{"formula": "tetragonal CaPdTe", "sg": "I41md, #109", "xc": "DFT (PBEsol)", "atomic volume [Å^3/atom]": 24.4}
{"formula": "monoclinic rubidium hydrosulfide", "sg": "P21/m, #11", "case": "-0.75% biaxial strain in the (010) plane", "xc": "DFT-LDA", "E_strain [meV/atom]": 0.244, "average in-plane stress (tensile positive) [GPa]": -0.202}